MgZnO2 [P4/mmm], -4.5% uniaxial strain along [100], other dimensions held by DFT (PBEsol) (remark: without LO-TO splitting) => highest zone-center phonon 506 cm⁻¹